{"formula": "non-crystalline Al2O3 with 7.2 surface OH groups per square nanometer", "case": "dicarbonyl(cyclopentadienyl)cobalt adsorbed, surface cell area 1.11 nm²", "xc": "HSE06-D3(BJ)//r2SCAN+rVV10", "remark": "not checked against measurements; includes a surface proton's move; one patch of a glass that a learned potential made; the slab has a lower form", "molecular adsorption energy (negative if bound) [eV]": -0.94}
{"formula": "clean (110) surface of tungsten", "case": "MoO2Cl2 adsorbed on a full inhibitor layer of 3-hexyne (bound by hexyne → C6H9* + ½ H2; 3.4 per nm²), surface cell area 1.48 nm²", "xc": "optB88-vdW//r2SCAN+rVV10", "remark": "not checked against measurements", "molecular adsorption energy (negative if bound) [eV]": -0.68}